First-principles data

At the r2SCAN+rVV10//rev-vdW-DF2 level, BH* + * → B* + H* on Ru(10-15), with * a surface site (remark: not checked against measurements) shows a reaction energy at infinite separation of the adsorbed species of -0.33 eV.
According to LAK on r2SCAN geometries, ZnO (space group P63mc) with 2.08% Hf occupancy of the Zn sites (8.8×10²⁰ Hf atoms per cm³) (periodic array of neutral dopants, at the undoped r2SCAN lattice, no spin-orbit coupling) (remark: not checked against measurements) has a calculated Eg (undoped host) of 1.462 eV.
According to PBEsol on r2SCAN+rVV10 geometries, La in place of Hf at the 180° domain wall on (010) in polar orthorhombic (Pca21) HfO2 (with the tetragonal pattern kept and the polar layers in register, charge -1, defect at (0, 0, 0) of the non-polar parent's cell, one defect per 106 Å² of wall) (remark: not checked against measurements; uncorrected for its images' field, which can attract the wall) has a defect binding energy at the domain wall, where positive values favor binding of 0.225 eV and an absolute value of the defect energy difference between the two domains of 0.001 eV.
According to r2SCAN+rVV10, tetragonal (P42/nmc) ZrO2 (clamped to the polar phase's (011) plane at +1% biaxial strain, in its own lowest orientation) (remark: not checked against measurements) has a shortest edge length of the pseudo-cubic unit cell of 5.080 Å, an intermediate edge length of the pseudocubic cell of 5.080 Å and a maximum pseudocubic lattice parameter of 5.323 Å.
According to PBEsol, wurtzite-type AlN with zinc substituted on 8.33% and hafnium on 8.33% of the cation sites (stress-free, one quasi-random Al40Zn4Hf4N48 cell, lowest unconstrained path found for polarization reversal in 48 formula units) (remark: not checked against measurements) has a transition-state energy for polarization switching, relative to the initial polar state of 80.7 meV per formula unit.
According to CCSD(T)//ωB97X-D3(BJ), the gas-phase dissociative ionization e⁻ + TeMe(SiH3) → TeMe⁺ + SiH3 + 2 e⁻ (remark: not checked against measurements) has a thermodynamic threshold energy at 0 K of 10.89 eV.
According to PBE0-D3(BJ)//ωB97X-D3(BJ), the gas-phase dissociative electron attachment e⁻ + AuMe3(PMe3) → AuMe2(PMe3) + CH3⁻ (remark: not checked against measurements) has a thermodynamic threshold energy at 0 K of 2.49 eV.
At the r²SCAN level, an O atom (bonded to 1 In and 2 Ga; 3.18 Å from the defect) at an O vacancy (charge +2; the missing O was bonded to 2 In, 1 Ga and 1 Zn; nearest metals Ga at 1.7 Å, Zn at 2.1 Å, In at 2.4 Å, In at 2.5 Å and In at 3.5 Å) in amorphous 2:3:1 indium-gallium-zinc oxide (remark: not checked against measurements; a learned potential made the glass; includes a lasting rearrangement of the glass; without the cell's charged background, about 0.2 eV higher per unit of positive charge; with the core hole its sign may differ) shows an O 1s XPS binding energy shift (initial-state approximation) referenced to the mean of all O sites in the defect-free film of 0.49 eV and an initial-state ΔBE(O 1s) vs. the same atom without the defect of -0.05 eV.
According to r²SCAN, an O atom (bonded to 1 In, 1 Ga and 1 Zn; 3.30 Å from the defect) at an O vacancy holding two H (charge +2; as one H on metal and a hydroxyl; the missing O was bonded to 2 In and 1 Ga; nearest metals Ga at 1.8 Å, In at 2.1 Å, In at 3.0 Å, Ga at 3.7 Å and Ga at 3.7 Å) in amorphous InGaZnO4 (a-InGaZnO4) (remark: not checked against measurements; a learned potential made the glass; without the cell's charged background, about 0.2 eV higher per unit of positive charge; with the core hole its sign may differ) has an O 1s XPS binding energy shift (initial-state approximation) referenced to the mean of all O sites in the defect-free film of -0.53 eV and an initial-state ΔBE(O 1s) vs. the same atom without the defect of 0.01 eV.
According to r2SCAN+rVV10//rev-vdW-DF2, the reaction Si(CH3)2(N(CH3)2)* → N(CH3)2* + Si(CH3)2* on W(110) (remark: not checked against measurements) has a reaction energy at infinite separation of the adsorbed species of -0.13 eV.
At the rev-vdW-DF2//r2SCAN+rVV10 level, the reaction butanal → C4H8O(CH3)* (in which the surface's Si-C bond parts, with what it took from the surface in brackets) on amorphous SiO2 with a methylated surface, used as a model of SiOCH, having 2.8 Si-CH3 and 1.4 OH per square nanometer (1.45 nm² cell) (remark: r2SCAN+rVV10 missed its lab check on barriers; one patch of a glass that a learned potential made; the slab may have a lower form) shows a surface reaction barrier starting from the adsorbed state of 2.66 eV and a TS energy relative to separated reactants of 1.86 eV.
At the PBE0-D3(BJ) level, the gas-phase reaction GaCl2 → GaCl + Cl shows a Ga-Cl bond distance to the departing ligand in the reactant complex of 2.154 Å, an overall Wiberg-Mayer bond order between the leaving ligand and the rest of the complex of 1.04, a relaxed force constant of the breaking bond of 208 N/m, a total Bader charge of the departing ligand in the reactant complex of -0.55 e and an electronic dissociation energy to unrelaxed fragments of 211 kJ/mol.
According to PBE0-D3(BJ), gaseous CrO has a d_Cr-O (central atom-ligand bond) of 1.602 Å, an IAO atomic charge at the Cr center of 0.70 e and a Bader charge of the central Cr atom of 0.85 e.
At the ωB97X-D3(BJ) level, gaseous InH3(SMe2)⁻ (doublet, in loosely held pieces, anion of: (dimethyl sulfide)trihydridoindium) shows a ZPE correction of 2.379 eV.
According to RPBE, the (221)[1-10] symmetrical tilt grain boundary in C11b MoSi2 (remark: not checked against measurements) has a separation energy of 2.67 J/m².
At the PBEsol level, Sb_6 cluster on the bare TiN(111) surface with Ti as the outermost layer (lowest form found, unreacted with the surface) (remark: the same calculation in r2SCAN+rVV10 missed its lab check; a larger cell may hold a lower, longer shape; the slab's magnetism may be an artefact) shows an Eb/n relative to isolated adatoms (positive = attractive) of -0.01 eV, a per-atom atomization energy of the supported cluster, to free atoms and the bare surface of 5.03 eV, a fragmentation energy into adsorbed clusters of 4 and 2 atoms of -0.43 eV and a fragmentation energy into adsorbed clusters of 3 and 3 atoms of -0.47 eV.